Within DFT (PBEsol), BiAuNa4S4 (No. 12) is found to have a shortest distance from Bi to its first shell of neighbours of 2.755 Å and a longest distance from Bi to its first shell of neighbours of 2.755 Å.
Bi2Sb2P3I3 (Cm) was studied in PBE+D3(BJ), where its shortest distance from Bi to its first shell of neighbours equals 2.648 Å and its longest distance from Bi to its first shell of neighbours equals 2.676 Å.